{"compound": "tetragonal HgCd4Te5 (mercury cadmium telluride)", "space_group": "I-4", "method": "PET-OMat-S (machine-learned potential)", "G_VRH [GPa]": 12.71, "Young's modulus E in the Hill approximation [GPa]": 33.89, "single-crystal elastic constant C11 [GPa]": 47.72, "single-crystal elastic constant C12 [GPa]": 24.94, "single-crystal elastic constant C13 [GPa]": 28.92, "single-crystal elastic constant C33 [GPa]": 43.54}
{"compound": "1T-hafnium(IV) selenide", "method": "PBE+D3(BJ)", "G_VRH [GPa]": 27.48, "Young's modulus E in the Hill approximation [GPa]": 66.15, "single-crystal elastic constant C11 [GPa]": 120.6, "single-crystal elastic constant C12 [GPa]": 23.37, "single-crystal elastic constant C13 [GPa]": 9.09}
{"compound": "orthorhombic Ta2V2GeSi7", "space_group": "Imm2", "method": "PET-OMat-S (machine-learned potential)", "G_VRH [GPa]": 103.9, "Young's modulus E in the Hill approximation [GPa]": 258.0, "Voigt-Reuss-Hill Poisson ratio ν_VRH": 0.242, "v_L (polycrystal) [km/s]": 6.527, "isotropic aggregate V_S [km/s]": 3.810, "Debye characteristic temperature from elastic data [K]": 519.9}
{"compound": "rhombohedral Sr2LaIrO6 (strontium lanthanum iridium oxide)", "space_group": "R-3", "method": "MACE-MPA-0 (machine-learned potential)", "G_VRH [GPa]": 32.43, "Young's modulus E in the Hill approximation [GPa]": 88.94, "single-crystal elastic constant C11 [GPa]": 190.5, "single-crystal elastic constant C12 [GPa]": 98.59, "single-crystal elastic constant C13 [GPa]": 78.31, "single-crystal elastic constant C33 [GPa]": 155.1}
{"compound": "trigonal CaMg2Sb2 (calcium magnesium antimonide)", "space_group": "P-3m1", "method": "MACE-MPA-0+D3(BJ) (machine-learned potential)", "G_VRH [GPa]": 27.08, "Young's modulus E in the Hill approximation [GPa]": 67.33, "single-crystal elastic constant C11 [GPa]": 81.81, "single-crystal elastic constant C12 [GPa]": 32.13, "single-crystal elastic constant C13 [GPa]": 23.31, "single-crystal elastic constant C33 [GPa]": 73.60}
{"compound": "hexagonal Ba2Cu2PSb", "space_group": "P-6m2", "method": "PET-OMAD-S (machine-learned potential)", "G_VRH [GPa]": 27.85, "Young's modulus E in the Hill approximation [GPa]": 71.06, "single-crystal elastic constant C11 [GPa]": 99.49, "single-crystal elastic constant C12 [GPa]": 44.16, "single-crystal elastic constant C13 [GPa]": 32.91, "single-crystal elastic constant C33 [GPa]": 68.17}
{"compound": "rhombohedral Hf2Ti2N3 (hafnium titanium nitride)", "space_group": "R3m", "method": "PET-OMat-S (machine-learned potential)", "G_VRH [GPa]": 92.41, "Young's modulus E in the Hill approximation [GPa]": 240.5, "single-crystal elastic constant C11 [GPa]": 362.8, "single-crystal elastic constant C12 [GPa]": 108.8, "single-crystal elastic constant C13 [GPa]": 122.1, "single-crystal elastic constant C33 [GPa]": 385.9}
{"compound": "W3Co2Ni", "space_group": "P-3m1", "method": "EAM (force field)", "G_VRH [GPa]": 54.59, "Young's modulus E in the Hill approximation [GPa]": 149.4, "single-crystal elastic constant C11 [GPa]": 317.9, "single-crystal elastic constant C12 [GPa]": 141.6, "single-crystal elastic constant C13 [GPa]": 102.3, "single-crystal elastic constant C33 [GPa]": 376.6}